First-principles data

crystal	space group	case	functional	remark	result
Pt	Fm-3m	slip by 1/6[11-2] on (111), under 2% compressive biaxial strain in the plane	RPBE on r2SCAN geometries	not checked against measurements; the energy rises all the way to the end	unstable SFE with out-of-plane relaxation only 207 mJ/m²
HCOOH adsorbate on a clean TiN(100) substrate	-	undissociated, 0.86 molecules/nm²	vdW-DF2	the same calculation in r2SCAN+rVV10 missed its lab check; the program warned about an electronic state; at best metastable, as a reacted form is lower in r2SCAN+rVV10	energy of adsorption, negative when adsorption is favorable -0.87 eV